According to RPBE on r2SCAN geometries, one impact of a neutral 50 eV Ar atom on Si(111):H (one H per top Si atom) after exchange of 5.2 H per nm² for F (incident along the normal, aimed at a point 0.1 Å from the highest Si atom, on a line that passes 0.10 Å from H 1.5 Å above the top and 0.10 Å from Si at the top, slab at 0 K, at the moment of the greatest force on the projectile) (remark: not checked against measurements; one trajectory, not a mean) has a potential energy (relative to the slab at rest and the projectile far away) of 12.50 eV.